{"formula": "TiBr3 (titanium tribromide)", "case": "atomically thin sheet, in-plane ε_xx = ε_yy = -1.5%", "xc": "MS2", "magnetic moment [μB per atom]": 0.25}